Calculations on Na diffusing by the vacancy mechanism in RuTi (Pm-3m) (substitutional on the Ti site, paired with V_Ti) with r2SCAN yield a sodium Bader net charge in the minimum-energy state of 0.72 e, a m_Na, lowest-energy state of 0 μ_B, a defect relaxation volume in the ground state of -4.6 Å3, a shortest Na-Ru distance in the lowest-energy state of 2.72 Å and a shortest Na-Ti distance in the lowest-energy state of 3.02 Å.